Relaxed structures from a DFT study of these cases:
- a Ga dangling bond (backed by two As and one O) with Si in place of the Ga near the interface of Al2O3 on Ga-terminated GaAs(001)
- a Ga dangling bond (backed by two As and one O) near the interface of Al2O3 on Ga-terminated GaAs(001)

They can include metastable forms and reference structures, such as a clean host or a free molecule. Learned potentials proposed many of the starting structures, and made any amorphous part.

A periodic cell (Al56As48Ga55HO95Si, charge -2), relaxed in r2SCAN:
256
Lattice="11.3358 0 0 0 11.3358 0 -0.0466 0.1965 31.2178" pbc="T T T"
Si 10.778 0.782 0.13
O 1.963 4.312 0.187
Ga 8.71 8.766 0.166
Ga 8.64 2.437 0.306
Ga 2.613 8.788 0.253
Ga 5.989 5.253 0.429
Ga 5.301 0.588 0.563
Ga 2.844 2.955 0.951
As 9.791 4.471 1.516
As 1.329 7.137 1.494
As 7.055 7.301 1.464
As 9.932 10.317 1.614
As 4.073 10.139 1.72
As 1.14 1.493 1.818
As 7.005 1.565 1.913
As 4.384 4.415 2.032
Ga 0.01 8.702 2.913
Ga 11.219 3.155 3.048
Ga 8.488 5.912 2.97
Ga 5.593 8.655 2.98
Ga 2.725 5.871 3.079
Ga 2.653 0.14 3.186
Ga 8.409 0.063 3.187
Ga 5.721 2.99 3.396
As 9.884 7.32 4.434
As 9.825 1.637 4.49
As 1.345 4.444 4.538
As 4.172 7.288 4.482
As 4.137 1.555 4.598
As 7.152 4.519 4.588
As 1.301 10.03 4.562
As 6.968 10 4.551
Ga 11.227 0.194 5.894
Ga 5.604 5.862 5.905
Ga 11.26 5.887 5.896
Ga 8.445 8.63 5.925
Ga 2.772 8.665 5.943
Ga 5.573 0.125 5.958
Ga 2.734 3.006 5.967
Ga 8.478 3.019 5.97
As 7.013 1.585 7.345
As 4.194 4.431 7.342
As 9.845 10.088 7.338
As 1.325 1.557 7.371
As 9.885 4.437 7.371
As 7.016 7.235 7.375
As 1.347 7.257 7.366
As 4.171 10.062 7.395
Ga 8.436 0.161 8.743
Ga 2.749 0.142 8.789
Ga 5.592 2.994 8.759
Ga 11.259 2.987 8.775
Ga 2.777 5.836 8.754
Ga 8.427 5.802 8.778
Ga 5.605 8.652 8.787
Ga 11.266 8.683 8.77
As 1.367 4.398 10.149
As 9.843 1.548 10.203
As 4.19 1.557 10.182
As 7.013 4.383 10.218
As 4.174 7.247 10.211
As 9.839 7.244 10.176
As 1.35 10.062 10.242
As 7.042 10.081 10.172
Ga 11.29 5.819 11.537
Ga 5.628 0.137 11.585
Ga 11.269 0.153 11.646
Ga 8.399 2.916 11.629
Ga 2.746 2.967 11.56
Ga 5.601 5.835 11.61
Ga 8.429 8.657 11.6
Ga 2.768 8.64 11.678
As 4.145 4.385 12.95
As 9.899 4.358 12.919
As 1.373 1.581 13.045
As 1.322 7.166 13.048
As 6.984 7.297 13.038
As 4.255 10.08 13.04
As 6.989 1.496 13.102
As 9.868 10.02 13.05
Ga 8.486 5.8 14.231
Ga 2.875 0.199 14.426
Ga 5.484 2.981 14.397
Ga 11.275 3.02 14.437
Ga 2.77 5.734 14.438
Ga 11.3 8.624 14.492
Ga 8.424 11.347 14.499
Ga 5.543 8.644 14.589
As 6.997 4.472 15.561
As 9.874 1.517 15.799
As 9.836 7.068 15.819
As 1.583 9.993 15.768
As 4.001 7.219 15.882
As 4.119 1.67 15.984
As 1.367 4.332 15.957
As 7.085 9.974 16.09
Ga 8.219 2.919 16.878
Ga 0.22 0.201 16.971
Ga 5.614 5.837 17.024
Ga 5.807 0.413 17.223
Ga 0.164 5.983 17.32
Ga 8.205 8.025 17.348
Ga 2.384 2.723 17.608
Ga 2.644 8.594 17.686
O 6.995 1.794 17.862
O 6.663 7.162 17.943
O 0.907 7.683 17.895
H 5.022 4.769 18.002
O 1.29 1.235 18.186
O 8.703 3.711 18.444
O 11.17 10.396 18.41
O 4.313 8.392 18.624
O 4.774 11.251 18.681
Al 11.104 8.692 18.813
O 11.256 5.081 18.915
O 9.43 7.984 18.856
O 2.837 3.883 18.999
O 2.325 9.974 19.211
Al 7.538 2.419 19.491
Al 5.81 7.609 19.54
Al 1.119 11.281 19.558
Al 10.033 3.863 19.665
Al 4.039 9.743 19.785
Al 5.195 0.79 20.118
O 6.382 3.765 20.068
Al 4.377 4.038 20.109
Al 1.384 4.747 20.134
O 4.898 6.037 20.211
O 6.912 0.752 20.291
O 9.143 2.28 20.269
O 0.352 3.155 20.327
O 1.876 6.595 20.29
O 7.333 6.886 20.39
O 6.084 9.304 20.381
Al 8.877 7.658 20.579
O -0.015 8.581 20.584
O 4.341 2.227 20.714
O 9.047 4.891 20.844
Al 7.237 5.175 20.807
O 10.896 11.257 20.751
O 1.858 0.872 20.994
Al 3.459 6.688 21.057
O 3.865 8.432 21.144
O 8.734 9.339 21.093
Al 7.327 10.479 21.183
O 4.276 11.003 21.174
Al 9.739 1.107 21.336
O 3.058 4.638 21.284
Al 0.562 7.054 21.425
O 0.305 5.263 21.644
Al 10.396 9.783 21.583
Al 0.907 2.205 21.662
Al 3.378 1.168 21.854
O 9.892 7.1 22.033
O 8.56 0.213 22.188
Al 5.007 9.259 22.278
Al 9.988 5.221 22.395
O 6.766 5.19 22.516
O 10.774 1.831 22.586
O 2.181 2.702 22.822
O 6.46 10.313 22.814
O 3.537 6.551 22.915
Al 2.978 4.462 23.05
O 1.046 7.638 23.037
O 6.034 7.857 23.036
O 6.652 2.082 23.235
O 9.014 3.815 23.276
Al 5.388 6.164 23.334
O 10.773 9.651 23.295
O 3.997 0.787 23.463
Al 7.222 3.759 23.5
O 4.638 4.376 23.591
O 3.714 9.371 23.607
Al 7.653 0.31 23.738
Al 10.625 7.569 23.84
Al 2.63 7.893 23.845
Al 9.853 2.434 23.981
O 10.633 5.772 24.019
Al 7.12 8.834 24.125
O 1.508 0.631 24.278
Al 5.345 1.556 24.288
O 8.256 10.148 24.539
Al 0.406 10.602 24.452
Al 3.099 10.855 24.503
Al 1.557 2.532 24.646
O 2.043 4.414 24.575
O 8.777 7.769 24.653
O 8.784 1.339 24.759
O 11.17 3.059 24.929
O 1.771 9.609 25.037
O 6.818 4.196 25.136
O 5.287 6.266 25.081
O 6.432 0.464 25.202
Al 5.019 4.405 25.394
Al 10.895 4.77 25.416
O 4.633 2.615 25.455
O 2.339 7.132 25.509
Al 9.464 9.335 25.515
O 11.006 8.087 25.58
O 6.098 8.944 25.66
O 10.637 10.689 25.784
O 3.994 11.363 25.972
Al 2.265 5.407 26.075
O 9.41 5.091 26.323
Al 5.899 7.293 26.341
Al 1.304 8.389 26.272
Al 7.865 1.071 26.379
O 2.018 2.274 26.385
Al 8.987 7.027 26.512
Al 5.627 10.529 26.522
Al 3.726 1.717 26.646
O 3.786 4.788 26.645
Al 7.615 4.513 26.723
O 0.64 5.195 26.75
O 7.361 6.438 26.78
O 7.927 2.731 26.943
O 8.85 8.82 27.078
Al 10.62 11.095 27.492
O 6.884 11.339 27.543
O 9.267 0.789 27.58
O 4.732 7.112 27.634
Al 0.904 2.276 27.841
O 6.073 4.44 27.786
O 2.069 8.87 27.81
O 4.775 9.733 27.904
O 0.772 0.514 28.032
O 10.701 3.138 28.017
O 9.925 6.854 28.034
O 4.331 1.87 28.208
Al 10.353 5.093 28.153
Al 9.022 2.501 28.334
Al 4.526 5.411 28.267
Al 3.703 8.317 28.327
O 10.972 9.67 28.431
O 8.61 4.396 28.694
Al 9.632 8.52 28.758
O 2.899 5.639 28.906
Al 1.327 10.291 29.02
O 1.91 2.882 29.163
Al 7.478 11.351 29.243
Al 6.942 4.557 29.345
O 2.928 11.29 29.444
Al 3.247 1.716 29.507
Al 4.471 10.413 29.489
O 0.062 5.314 29.63
O 8.118 1.679 29.694
Al 1.739 4.661 29.722
O 8.36 9.793 29.68
O 5.587 5.653 29.838
O 3.86 8.794 30.04
O 5.875 11.229 30.183
O 9.788 7.746 30.488
O 1.161 9.66 30.615
O 7.16 4.065 31.018
O 3.961 2.015 31.087
Ga 10.856 6.291 31.175

A periodic cell (Al56As48Ga55HO95Si, charge -2), relaxed in r2SCAN:
256
Lattice="11.3358 0 0 0 11.3358 0 -0.0466 0.1965 31.2178" pbc="T T T"
Si 0.109 0.014 0.055
O 1.742 4.085 0.248
Ga 8.716 8.757 0.172
Ga 8.202 2.768 0.265
Ga 5.832 5.52 0.342
Ga 2.567 8.868 0.295
Ga 5.295 0.508 0.5
Ga 2.848 2.894 1.008
As 9.851 4.314 1.377
As 1.273 7.17 1.474
As 7.114 7.296 1.482
As 4.138 10.087 1.71
As 10.025 10.149 1.686
As 1.31 1.262 1.856
As 7.005 1.48 1.87
As 4.383 4.446 1.945
Ga 8.489 5.75 2.917
Ga 11.246 2.943 2.964
Ga 2.736 5.873 3.04
Ga 5.641 8.61 3.002
Ga 11.326 8.571 3.047
Ga 8.519 0.061 3.168
Ga 2.798 0.034 3.294
Ga 5.735 2.989 3.326
As 1.359 4.357 4.411
As 9.883 7.147 4.428
As 9.882 1.576 4.516
As 4.198 7.248 4.476
As 7.051 9.981 4.494
As 4.236 1.528 4.595
As 7.165 4.449 4.575
As 1.357 9.936 4.593
Ga 11.279 0.098 5.922
Ga 2.76 2.964 5.916
Ga 11.295 5.749 5.881
Ga 5.61 5.805 5.901
Ga 8.467 8.546 5.892
Ga 5.66 0.083 5.96
Ga 8.493 2.953 5.981
Ga 2.803 8.579 5.991
As 1.37 1.516 7.328
As 4.206 4.37 7.325
As 7.033 7.186 7.339
As 9.87 9.994 7.32
As 7.06 1.524 7.369
As 9.909 4.363 7.365
As 1.365 7.152 7.354
As 4.224 10.017 7.366
Ga 2.782 0.093 8.762
Ga 8.476 0.076 8.756
Ga 5.601 2.933 8.764
Ga 11.289 2.912 8.765
Ga 2.796 5.761 8.77
Ga 8.443 5.753 8.759
Ga 5.633 8.6 8.778
Ga 11.285 8.592 8.77
As 4.205 1.498 10.191
As 9.883 1.483 10.184
As 1.372 4.335 10.159
As 7.027 4.346 10.187
As 4.198 7.199 10.188
As 9.85 7.179 10.185
As 1.377 10.012 10.199
As 7.059 10.02 10.183
Ga 5.637 0.074 11.607
Ga 11.291 0.084 11.631
Ga 8.397 2.848 11.585
Ga 2.75 2.905 11.573
Ga 11.287 5.75 11.561
Ga 5.609 5.783 11.597
Ga 8.438 8.591 11.618
Ga 2.775 8.585 11.65
As 4.148 4.344 12.944
As 9.876 4.29 12.925
As 1.333 7.132 13.033
As 9.883 9.972 13.048
As 1.371 1.519 13.054
As 7.004 1.461 13.085
As 6.978 7.237 13.052
As 4.249 10.015 13.055
Ga 8.477 5.741 14.252
Ga 2.884 0.155 14.439
Ga 5.466 2.909 14.376
Ga 11.258 2.964 14.44
Ga 2.739 5.671 14.42
Ga 11.299 8.568 14.484
Ga 8.397 11.281 14.478
Ga 5.545 8.593 14.609
As 6.965 4.411 15.572
As 9.848 1.457 15.794
As 9.826 7.037 15.825
As 1.567 9.962 15.782
As 3.994 7.137 15.888
As 4.096 1.651 15.997
As 1.349 4.293 15.955
As 7.086 9.932 16.11
Ga 8.2 2.862 16.877
Ga 0.18 0.159 16.988
Ga 5.588 5.751 17.057
Ga 5.785 0.381 17.188
Ga 0.144 5.95 17.295
Ga 8.178 7.97 17.367
Ga 2.329 2.69 17.632
Ga 2.65 8.523 17.624
O 6.96 1.772 17.898
O 0.907 7.643 17.906
O 6.634 7.073 17.984
H 4.989 4.682 18.071
O 1.203 1.213 18.237
O 11.122 10.365 18.439
O 8.69 3.671 18.451
O 4.298 8.384 18.649
O 4.769 11.201 18.678
Al 11.104 8.659 18.81
O 11.234 5.074 18.922
O 9.443 7.934 18.89
O 2.766 3.895 19.034
O 2.281 9.975 19.239
Al 7.53 2.438 19.494
Al 5.8 7.609 19.536
Al 1.08 11.269 19.565
Al 10.008 3.877 19.673
Al 3.974 9.744 19.772
Al 5.203 0.774 20.075
O 6.382 3.779 20.096
Al 4.368 4.051 20.056
Al 1.363 4.749 20.105
O 4.92 6.059 20.225
O 6.91 0.745 20.322
O 9.105 2.322 20.339
O 1.883 6.591 20.284
O 0.31 3.17 20.372
O 7.321 6.922 20.431
O 6.065 9.297 20.457
Al 8.872 7.674 20.589
O -0.01 8.597 20.598
O 4.342 2.22 20.664
Al 7.212 5.207 20.809
O 10.881 11.284 20.777
O 9.033 4.931 20.859
O 1.842 0.876 21.028
Al 3.464 6.682 21.045
O 8.732 9.364 21.11
O 3.813 8.44 21.169
Al 7.327 10.498 21.197
O 4.279 11.008 21.178
O 3.107 4.666 21.293
Al 9.731 1.133 21.36
Al 0.587 7.079 21.407
Al 10.398 9.796 21.581
Al 0.895 2.213 21.678
O 0.305 5.303 21.653
Al 3.395 1.171 21.8
O 9.877 7.146 22.067
O 8.561 0.244 22.229
Al 5.021 9.282 22.221
Al 9.989 5.273 22.387
O 6.752 5.218 22.535
O 10.767 1.834 22.636
O 2.148 2.768 22.83
O 6.468 10.335 22.846
O 3.546 6.561 22.929
Al 2.981 4.494 23.041
O 1.053 7.691 23.02
O 6.03 7.882 23.042
O 6.674 2.129 23.261
O 9.025 3.865 23.313
Al 5.387 6.197 23.336
O 10.742 9.699 23.321
O 3.985 0.873 23.453
Al 7.234 3.811 23.512
O 4.627 4.38 23.645
O 3.732 9.424 23.599
Al 7.65 0.358 23.75
Al 10.644 7.627 23.818
Al 2.651 7.939 23.788
Al 9.842 2.467 24.005
O 10.637 5.833 24.024
Al 7.125 8.88 24.084
O 1.492 0.705 24.284
Al 5.332 1.644 24.271
Al 3.08 10.909 24.45
Al 0.376 10.688 24.455
Al 1.538 2.59 24.612
O 2.023 4.464 24.568
O 8.238 10.207 24.575
O 8.766 7.825 24.682
O 8.758 1.405 24.836
O 11.157 3.096 24.965
O 1.755 9.697 24.986
O 5.304 6.299 25.093
O 6.412 0.515 25.203
O 6.827 4.231 25.163
Al 5.017 4.468 25.429
Al 10.878 4.819 25.397
O 4.691 2.658 25.535
O 2.331 7.203 25.472
Al 9.48 9.4 25.496
O 11.013 8.178 25.564
O 6.107 8.976 25.629
O 10.615 10.787 25.819
O 3.977 11.404 25.938
Al 2.249 5.483 26.023
Al 1.326 8.483 26.214
O 9.396 5.151 26.322
Al 7.797 1.163 26.414
O 2.034 2.325 26.37
Al 5.857 7.354 26.35
Al 5.648 10.547 26.377
Al 8.968 7.117 26.498
Al 3.702 1.738 26.608
Al 7.618 4.586 26.722
O 3.755 4.884 26.658
O 0.627 5.256 26.737
O 7.344 6.528 26.828
O 7.926 2.795 27.033
O 8.885 8.934 27.093
O 4.612 7.261 27.595
Al 10.549 11.101 27.551
O 6.697 11.505 27.602
O 2.086 9.059 27.719
O 9.092 0.708 27.783
Al 0.868 2.32 27.77
O 6.047 4.546 27.791
O 4.827 9.862 27.858
O 0.716 0.572 27.997
O 10.68 3.182 27.977
O 9.954 6.938 27.988
Al 10.414 5.197 28.091
O 4.35 1.686 28.222
Al 4.511 5.562 28.274
Al 9.025 2.665 28.42
Al 3.724 8.566 28.377
O 11.031 9.713 28.51
O 8.624 4.536 28.717
Al 9.661 8.571 28.765
Al 4.825 11.33 28.794
Al 1.435 10.381 28.916
O 1.876 2.87 29.102
O 3.03 5.425 29.12
Al 7.706 11.479 29.218
Al 6.954 4.876 29.286
O 3.014 11.314 29.303
Al 3.136 1.745 29.547
O 0.112 5.36 29.566
O 5.689 6.051 29.733
O 8.442 9.872 29.691
Al 1.721 4.598 29.799
O 8.3 1.865 29.864
O 3.391 8.565 30.037
O 6.024 11.469 30.081
O 9.808 7.768 30.453
O 1.129 10.283 30.752
O 6.923 4.234 30.912
O 3.962 1.998 31.051
Ga 10.861 6.287 31.128

A periodic cell (Al56As48Ga55HO95Si, charge -1, net moment 1 μB), relaxed in r2SCAN:
256
Lattice="11.3358 0 0 0 11.3358 0 -0.0466 0.1965 31.2178" pbc="T T T"
O 1.784 4.144 0.238
Ga 2.599 8.77 0.159
Ga 8.728 8.769 0.166
Si 10.942 0.637 0.292
Ga 8.335 2.646 0.285
Ga 5.879 5.448 0.371
Ga 5.269 0.482 0.516
Ga 2.841 2.919 1.002
As 9.822 4.361 1.437
As 1.307 7.142 1.486
As 7.088 7.31 1.484
As 4.079 10.053 1.686
As 9.98 10.219 1.68
As 1.243 1.377 1.917
As 6.976 1.477 1.883
As 4.377 4.439 1.981
Ga 8.48 5.813 2.934
Ga 11.22 3.045 3.04
Ga 0.015 8.609 2.981
Ga 5.6 8.636 2.989
Ga 2.699 5.851 3.059
Ga 2.758 0.023 3.245
Ga 8.444 0.038 3.188
Ga 5.718 2.976 3.34
As 9.876 7.217 4.429
As 9.831 1.59 4.508
As 1.337 4.392 4.504
As 4.171 7.249 4.469
As 6.989 9.974 4.542
As 4.178 1.528 4.593
As 7.145 4.468 4.569
As 1.324 9.963 4.587
Ga 11.249 0.138 5.905
Ga 2.741 2.966 5.949
Ga 5.599 5.825 5.893
Ga 11.267 5.819 5.903
Ga 8.449 8.571 5.911
Ga 5.607 0.101 5.967
Ga 8.475 2.982 5.975
Ga 2.788 8.606 5.968
As 4.197 4.39 7.33
As 9.852 10.031 7.326
As 1.338 1.52 7.362
As 7.031 1.549 7.358
As 9.887 4.391 7.375
As 1.353 7.199 7.368
As 7.016 7.193 7.364
As 4.189 10.03 7.388
Ga 8.454 0.114 8.745
Ga 2.762 0.106 8.786
Ga 11.268 2.944 8.777
Ga 5.596 2.961 8.761
Ga 2.786 5.79 8.76
Ga 8.431 5.768 8.777
Ga 5.614 8.619 8.786
Ga 11.276 8.637 8.769
As 4.195 1.525 10.182
As 9.854 1.508 10.202
As 1.371 4.359 10.151
As 7.016 4.353 10.214
As 4.181 7.215 10.206
As 9.843 7.21 10.175
As 1.358 10.027 10.233
As 7.05 10.045 10.171
Ga 11.296 5.788 11.538
Ga 5.636 0.106 11.585
Ga 11.282 0.12 11.647
Ga 2.751 2.935 11.565
Ga 8.406 2.885 11.623
Ga 5.607 5.808 11.611
Ga 8.436 8.627 11.603
Ga 2.775 8.61 11.675
As 9.899 4.332 12.917
As 4.149 4.361 12.949
As 1.378 1.554 13.048
As 1.327 7.142 13.047
As 6.988 7.271 13.039
As 4.258 10.053 13.039
As 6.994 1.472 13.098
As 9.875 9.995 13.05
Ga 8.489 5.777 14.233
Ga 2.883 0.178 14.428
Ga 5.489 2.96 14.395
Ga 11.277 2.999 14.436
Ga 2.774 5.713 14.439
Ga 11.306 8.603 14.492
Ga 8.43 11.328 14.496
Ga 5.548 8.622 14.59
As 6.997 4.454 15.565
As 9.873 1.502 15.799
As 9.836 7.053 15.819
As 1.584 9.979 15.772
As 4.004 7.198 15.887
As 4.121 1.656 15.985
As 1.362 4.321 15.956
As 7.087 9.961 16.088
Ga 8.221 2.905 16.882
Ga 0.223 0.196 16.97
Ga 5.62 5.822 17.032
Ga 5.81 0.403 17.22
Ga 0.163 5.98 17.319
Ga 8.208 8.021 17.344
Ga 2.382 2.723 17.603
Ga 2.649 8.583 17.677
O 6.992 1.787 17.874
O 6.667 7.155 17.947
O 0.907 7.68 17.898
H 5.032 4.755 18.021
O 1.29 1.237 18.187
O 8.702 3.705 18.448
O 11.168 10.404 18.419
O 4.314 8.392 18.635
O 4.782 11.236 18.685
Al 11.108 8.698 18.811
O 11.253 5.086 18.921
O 9.432 7.996 18.859
O 2.829 3.885 19.001
O 2.32 9.978 19.215
Al 7.541 2.428 19.492
Al 5.816 7.613 19.537
Al 1.119 11.288 19.555
Al 10.029 3.871 19.671
Al 4.025 9.745 19.786
Al 5.203 0.787 20.11
O 6.386 3.772 20.075
Al 4.383 4.043 20.091
Al 1.383 4.749 20.126
O 4.912 6.048 20.214
O 6.917 0.752 20.304
O 9.136 2.296 20.29
O 0.343 3.163 20.337
O 1.881 6.596 20.285
O 7.34 6.899 20.398
O 6.078 9.302 20.413
Al 8.882 7.674 20.579
O -0.013 8.592 20.586
O 4.348 2.229 20.698
Al 7.235 5.188 20.808
O 10.898 11.274 20.763
O 9.047 4.902 20.857
O 1.858 0.881 20.999
Al 3.464 6.689 21.047
O 8.739 9.355 21.106
O 3.845 8.437 21.155
Al 7.331 10.49 21.191
O 4.279 11.01 21.181
Al 9.739 1.12 21.345
O 3.078 4.647 21.28
Al 0.572 7.066 21.416
Al 10.406 9.795 21.587
Al 0.901 2.208 21.665
O 0.313 5.278 21.652
Al 3.386 1.18 21.834
O 9.896 7.12 22.042
O 8.563 0.233 22.209
Al 5.017 9.265 22.258
Al 9.995 5.246 22.396
O 6.755 5.195 22.522
O 10.769 1.843 22.606
O 2.167 2.729 22.821
O 6.468 10.317 22.827
O 3.542 6.545 22.917
Al 2.976 4.474 23.043
O 1.054 7.665 23.026
O 6.037 7.86 23.03
O 6.664 2.102 23.254
O 9.02 3.841 23.304
Al 5.387 6.172 23.329
O 10.766 9.677 23.311
O 3.989 0.836 23.464
Al 7.228 3.782 23.509
O 4.628 4.355 23.62
O 3.718 9.389 23.604
Al 7.657 0.325 23.745
Al 10.648 7.603 23.839
Al 2.641 7.903 23.823
Al 9.846 2.447 23.996
O 10.643 5.805 24.025
Al 7.14 8.838 24.094
O 1.494 0.667 24.278
Al 5.339 1.602 24.286
Al 0.387 10.641 24.474
Al 3.083 10.877 24.472
Al 1.545 2.555 24.626
O 2.033 4.427 24.573
O 8.254 10.166 24.55
O 8.777 7.786 24.667
O 8.769 1.368 24.808
O 11.162 3.071 24.954
O 1.766 9.665 25.04
O 5.287 6.274 25.077
O 6.426 0.475 25.193
O 6.815 4.207 25.152
Al 5.01 4.432 25.413
Al 10.878 4.791 25.409
O 4.683 2.623 25.538
O 2.323 7.163 25.491
Al 9.474 9.362 25.517
O 11.019 8.156 25.576
O 6.111 8.943 25.625
O 10.603 10.764 25.807
O 3.992 11.375 25.94
Al 2.252 5.442 26.05
O 9.391 5.116 26.32
Al 5.859 7.316 26.34
Al 1.331 8.442 26.273
Al 7.821 1.118 26.399
O 2.029 2.282 26.384
Al 5.659 10.518 26.402
Al 8.954 7.064 26.503
Al 3.705 1.698 26.627
Al 7.605 4.545 26.724
O 3.768 4.836 26.651
O 0.627 5.217 26.747
O 7.332 6.468 26.802
O 7.929 2.759 26.994
O 8.836 8.865 27.083
Al 10.567 11.099 27.533
O 4.651 7.201 27.601
O 6.755 11.443 27.573
O 9.129 0.714 27.751
Al 0.865 2.287 27.793
O 6.049 4.474 27.804
O 2.099 8.955 27.8
O 4.808 9.825 27.854
O 10.678 3.154 27.987
O 9.93 6.891 28.001
O 0.71 0.545 28.055
Al 10.381 5.149 28.119
O 4.293 1.585 28.258
Al 4.515 5.508 28.277
Al 9.016 2.599 28.388
Al 3.763 8.481 28.418
O 10.985 9.664 28.422
O 8.616 4.471 28.712
Al 9.639 8.534 28.755
Al 4.696 11.217 28.878
O 2.97 5.452 29.036
Al 1.353 10.268 29.002
O 1.862 2.855 29.129
Al 7.64 11.438 29.209
Al 6.948 4.743 29.32
O 2.949 11.249 29.405
Al 3.076 1.683 29.586
O 0.073 5.337 29.604
O 8.423 9.85 29.693
O 8.215 1.814 29.809
Al 1.707 4.606 29.779
O 5.661 5.899 29.769
O 3.734 8.46 30.113
O 5.967 11.414 30.087
O 9.776 7.735 30.469
O 1.119 9.803 30.654
O 7.02 4.179 30.98
O 3.918 1.974 31.083
Ga 10.866 6.293 31.161
